{"compound": "Zr4AgAl3", "space_group": "I4/mmm, No. 139", "method": "PET-OMat-S (machine-learned potential)", "Hill-averaged shear modulus GH [GPa]": 34.71, "Young's modulus (Voigt–Reuss–Hill average) [GPa]": 93.15, "elastic constant C11 [GPa]": 131.2, "elastic constant C12 [GPa]": 70.12, "elastic constant C13 [GPa]": 89.82, "elastic constant C33 [GPa]": 123.0}
{"compound": "Cd4SSe2Te", "space_group": "P-4m2, No. 115", "method": "PET-OMAD-S (machine-learned potential)", "Hill-averaged shear modulus GH [GPa]": 15.04, "Young's modulus (Voigt–Reuss–Hill average) [GPa]": 41.02, "elastic constant C11 [GPa]": 76.28, "elastic constant C12 [GPa]": 31.82, "elastic constant C13 [GPa]": 44.27, "elastic constant C33 [GPa]": 60.04}
{"compound": "Pb4HgS3Se2", "space_group": "I4mm, No. 107", "method": "hybrid DFT (HSE06)", "enthalpy of formation [eV per atom]": -0.46}
{"compound": "Hf4Sn2Bi3Sb3", "space_group": "Fmm2", "method": "BEEF-vdW", "enthalpy of formation [eV per atom]": -0.13}
{"compound": "LiScSTe", "space_group": "Cc, No. 9", "method": "DFT (LDA)", "remark": "doubtful: it includes the strain energy of another functional's geometry", "enthalpy of formation [eV per atom]": -1.30}
{"compound": "ordered NbAs0.125P0.875", "space_group": "Cmm2, No. 35", "system": "+1.6% (010) biaxial strain", "method": "MACE-MPA-0 (machine-learned potential)", "remark": "without LO-TO splitting", "highest optical phonon frequency at Γ [cm^-1]": 272}
{"compound": "wurtzite GaP", "system": "+3% (11-20) biaxial strain", "method": "DFT-PBEsol", "lowest Γ-point phonon frequency excluding acoustic modes (imaginary reported as negative) [cm^-1]": 78.72, "directionally averaged lattice thermal conductivity κL at 300 K [W m⁻¹ K⁻¹]": 71.78, "lattice thermal conductivity κ⊥ (normal to c) at 300 K [W m⁻¹ K⁻¹]": 74.54, "Tr(κL)/3 at 300 K with zero isotopic mass variance [W m⁻¹ K⁻¹]": 77.02, "observed": "unstrained GaP (cubic, F-43m): thermal conductivity = 0.77 W/(cm K) (300 K); unstrained GaP (zincblende, F-43m): thermal conductivity = 110 W/(m K) (298 K)"}
{"compound": "L12 VNi3", "method": "DFT (r2SCAN)", "remark": "doubtful", "average DOS within approximately ±0.4 eV of the Fermi level [states/eV per atom]": 0.948}
{"compound": "V6CN5", "space_group": "Amm2, No. 38", "method": "DFT-PBEsol", "electron-phonon resistivity at 300 K [μΩ·cm]": 17.7}
{"compound": "Sr2CN2F2", "space_group": "P-3m1, No. 164", "system": "+0.5% [1-100] uniaxial strain", "method": "DFT (r2SCAN)", "lowest Γ-point phonon frequency excluding acoustic modes (imaginary reported as negative) [cm^-1]": 69.51}
{"compound": "HfTa2Pt2S10", "space_group": "C2/m, No. 12", "system": "(100) biaxial strain, ε∥ = +1.5%, ε⊥ = 0", "method": "HSE06+D3(BJ)", "average DOS within approximately ±0.4 eV of the Fermi level [states/eV per atom]": 0.238, "strain energy [meV per atom]": 5.328, "average in-plane normal stress (+ tensile, − compressive) [GPa]": 2.884}
{"compound": "B4PAsSb2", "space_group": "Pmm2", "system": "at 2 GPa", "method": "PET-MAD-S 1.6 (machine-learned potential)", "volume per atom [Å³/atom]": 15.0}